Calculated properties

Q: What does HSE06 give for CuBe2BS4 (Pmc21)?
A: The calculated band gap is 3.73 eV.

Task: estimate the r2SCAN result for InTaO3 (R-3).
Answer: density 6.48 g/cm³, energy above competing phases 68 meV/atom and cohesive energy 6.20 eV/atom